DFT results

formula; system; theory; remark; result
low-density non-crystalline InGaZnO4 (mass density 5.24 g/cm³); "Ga atom (bonded to 4 O; 3.88 Å from the defect) at interstitial H (charge +1; as a hydroxyl; nearest metals Ga at 2.3 Å, Zn at 2.6 Å, In at 2.6 Å, Zn at 3.1 Å and Zn at 3.4 Å)"; DFT-r2SCAN; "such values missed their lab check; a learned potential made the glass"; "quadrupole coupling C_Q of ⁷¹Ga -12.3 MHz; field-gradient asymmetry η 0.55"
Ga2O3 in the amorphous state; "Ga atom (bonded to 5 O; 3.67 Å from the defect) at an O vacancy (charge 0; the missing O was bonded to 2 Ga; nearest metals Ga at 1.3 Å, Ga at 1.6 Å, Ga at 3.0 Å, Ga at 3.5 Å and Ga at 3.7 Å)"; LAK on r²SCAN geometries; "such values missed their lab check; a learned potential made the glass; includes a lasting rearrangement of the glass"; quadrupole coupling C_Q of ⁷¹Ga 18.5 MHz